Simulation summary

ZrCo₂As₂ in #164 / revTPSS / near-Fermi-level density of states (DOS, window half-width ≈ 0.2 eV) 0.883 states/eV per atom